First-principles data

formula  symmetry  case  method  remark  electronic DOS in a window of about ±0.2 eV centered on the Fermi energy [states/eV per atom]
Ni2CuSn  Amm2  at 6 GPa  DFT (PBEsol)  -  0.598
BaTl2  P63/mmc  +1.5% biaxial strain in the (0001) plane  DFT-LDA  doubtful  0.160